Zr6PtSi2 in P-62m by WC -> density of states within about 0.2 eV of the Fermi energy 1.032 states/eV per atom
alpha-nickel sulphide by DFT (LDA) -> density of states within about 0.2 eV of the Fermi energy 0.580 states/eV per atom
barium silicide in P6/mmm, -0.5% uniaxial strain along [11-20] by DFT (r2SCAN) -> density of states within about 0.2 eV of the Fermi energy 0.583 states/eV per atom, Fermi-surface average of vF 5.864 10⁵ m/s, E_strained − E_unstrained 0.056 meV atom⁻¹, uniaxial stress (tension positive) -0.169 GPa
Hf₂CCd in R3m by DFT (PBEsol) -> density of states within about 0.2 eV of the Fermi energy 0.562 states/eV per atom, Fermi-surface average of vF 3.540 10⁵ m/s, Hill shear modulus 39.28 GPa, Hill-averaged Young's modulus 106.6 GPa, single-crystal elastic constant C11 240.2 GPa, single-crystal elastic constant C12 100.6 GPa
Al₄Ag in I4/mmm, on the lattice of CuAl4 by DFT (PBEsol) -> density of states within about 0.2 eV of the Fermi energy 0.309 states/eV per atom
MnRu4Ga3 in R-3m by optB86b-vdW (remark: not the ground state) -> density of states within about 0.2 eV of the Fermi energy 0.744 states/eV per atom, spin polarisation of the electronic states near the Fermi level 23.41 %, largest atomic spin magnetic moment 2.573 μB
ZnRu₂Ce₂ in Immm, on the lattice of La2Ru2Zn by LDA (VWN) -> density of states within about 0.2 eV of the Fermi energy 1.902 states/eV per atom
Zr₂Ti₂N₃ in C2/m by rSCAN -> density of states within about 0.2 eV of the Fermi energy 0.365 states/eV per atom
Al₂AgAu in P4/mmm by DFT (PBEsol) -> density of states within about 0.2 eV of the Fermi energy 0.276 states/eV per atom, single-crystal elastic constant C11 116.2 GPa, single-crystal elastic constant C12 107.5 GPa, single-crystal elastic constant C13 102.2 GPa, single-crystal elastic constant C33 202.9 GPa, single-crystal elastic constant C44 47.28 GPa
NbTaHfC₃ in I4mm by DFT (LDA) -> density of states within about 0.2 eV of the Fermi energy 0.309 states/eV per atom
Zr₂Ta₃CN₄ in P3m1 by DFT (LDA) -> density of states within about 0.2 eV of the Fermi energy 0.506 states/eV per atom
Cu₂ZrHf in P4mm by DFT (LDA) -> density of states within about 0.2 eV of the Fermi energy 0.546 states/eV per atom, Fermi-surface average of vF 5.103 10⁵ m/s
ZnNiRhSc in F4̄3m by mBEEF (remark: doubtful: the average over energy may be far from the value at the Fermi level itself, and can even change the other way) -> density of states within about 0.2 eV of the Fermi energy 0.508 states/eV per atom
Sr2Ag3In in Cm, at 1 GPa by HSEsol+SOC -> density of states within about 0.2 eV of the Fermi energy 0.474 states/eV per atom
AgSrSi₃ in I4mm, +2.4% biaxial strain in the (110) plane, other dimensions held by PBEsol+D3(BJ) -> density of states within about 0.2 eV of the Fermi energy 0.232 states/eV per atom, E_strained − E_unstrained 12.50 meV atom⁻¹, average in-plane stress (σxx + σyy)/2 (tensile > 0) 4.311 GPa
AgTeF₆ in Fm3̄m, +1.6% biaxial strain in the (111) plane by HISS -> density of states within about 0.2 eV of the Fermi energy 0.241 states/eV per atom, E_strained − E_unstrained 0.432 meV atom⁻¹, average in-plane stress (σxx + σyy)/2 (tensile > 0) 0.196 GPa
1T-vanadium(IV) selenide, +2% uniaxial strain along [0001], other dimensions held by r²SCAN+rVV10 -> density of states within about 0.2 eV of the Fermi energy 0.518 states/eV per atom, Fermi-surface average of vF 1.779 10⁵ m/s, spin polarisation of the electronic states near the Fermi level 84.28 %, largest atomic spin magnetic moment 1.323 μB
Cr₆O in P3̄1m by DFT (LDA) -> density of states within about 0.2 eV of the Fermi energy 1.027 states/eV per atom
SnCu₂ZnTe₃Se in Cm by DFT (PBEsol) -> density of states within about 0.2 eV of the Fermi energy 0.091 states/eV per atom
Mg₃Sc₂La in P4/mmm by DFT (PBEsol) -> density of states within about 0.2 eV of the Fermi energy 1.020 states/eV per atom, Hill shear modulus 24.64 GPa, Hill-averaged Young's modulus 62.43 GPa, single-crystal elastic constant C11 60.76 GPa, single-crystal elastic constant C12 32.96 GPa, single-crystal elastic constant C13 39.43 GPa
LiPt₅ in P4/mmm by hybrid DFT (HSE06) -> density of states within about 0.2 eV of the Fermi energy 0.887 states/eV per atom
Al₂AgAu₂Mg in P3̄m1 by AM05 -> density of states within about 0.2 eV of the Fermi energy 0.230 states/eV per atom
MoWNb in P3m1 by r²SCAN+SOC -> density of states within about 0.2 eV of the Fermi energy 0.462 states/eV per atom, Fermi-surface average of vF 7.544 10⁵ m/s
InZnAg in F4̄3m by SCAN -> density of states within about 0.2 eV of the Fermi energy 0.328 states/eV per atom, Fermi-surface average of vF 13.23 10⁵ m/s
tantalum(II) oxide in R3̄m, at 4 GPa by hybrid DFT (HSE06) -> density of states within about 0.2 eV of the Fermi energy 0.356 states/eV per atom, Fermi-surface average of vF 9.419 10⁵ m/s
GaIr₂Ti in P4/mmm by DFT (r2SCAN) -> density of states within about 0.2 eV of the Fermi energy 0.415 states/eV per atom, Fermi-surface average of vF 6.163 10⁵ m/s, intraband plasma frequency ωp (isotropic average) 5.994 eV, free-carrier plasma energy in the ab plane 5.544 eV, Drude plasma energy ħω_p along the c axis 6.805 eV, direction-averaged ρλ 10.80 10⁻¹⁶ Ω m²
Co2InGe2 in P-3m1 by DFT (PBEsol) -> density of states within about 0.2 eV of the Fermi energy 0.350 states/eV per atom, Hill shear modulus 46.83 GPa, Hill-averaged Young's modulus 126.0 GPa, single-crystal elastic constant C11 174.3 GPa, single-crystal elastic constant C12 94.51 GPa, single-crystal elastic constant C13 95.06 GPa
ScPd2ZnGa2 in P-3m1, on the lattice of ScPd2AgGa2 by DFT (r2SCAN) -> density of states within about 0.2 eV of the Fermi energy 0.487 states/eV per atom
TaNi5Al4 in P4/mmm by DFT (PBEsol) -> density of states within about 0.2 eV of the Fermi energy 0.549 states/eV per atom, Hill shear modulus 65.33 GPa, Hill-averaged Young's modulus 175.3 GPa, single-crystal elastic constant C11 214.2 GPa, single-crystal elastic constant C12 178.3 GPa, single-crystal elastic constant C13 159.6 GPa
ZnGaHf in Imma by DFT (PBEsol) -> density of states within about 0.2 eV of the Fermi energy 0.555 states/eV per atom, Hill shear modulus 85.03 GPa, Hill-averaged Young's modulus 209.2 GPa, intraband plasma frequency ωp (isotropic average) 3.717 eV, direction-averaged ρλ 14.67 10⁻¹⁶ Ω m², Poisson's ratio from the Hill-averaged bulk and shear moduli 0.230
MoTaS₃Te in P3m1, +1% biaxial strain in the (0001) plane by r²SCAN+D3(BJ) (remark: doubtful: two programs disagree under rVV10) -> density of states within about 0.2 eV of the Fermi energy 0.238 states/eV per atom
Hg₃La₂Ca in P4/mmm by DFT (PBEsol) -> density of states within about 0.2 eV of the Fermi energy 0.985 states/eV per atom